Computed values

Electrons in Mg3HgTe4 (P-43m) was studied in r2SCAN with spin–orbit coupling, where its Seebeck coefficient at 300 K (doping 1e+18 per cm³) equals -317 μV/K, its Seebeck coefficient at 300 K (doping 1e+19 per cm³) equals -147 μV/K and its Seebeck coefficient at 300 K (doping 1e+20 per cm³) equals -44 μV/K.